DFT results

When Ba₂Ni₃Ga (space group Pmm2) is calculated with DFT-HSE06 (remark: without LO-TO splitting), the ω_max(Γ) is 227 cm⁻¹.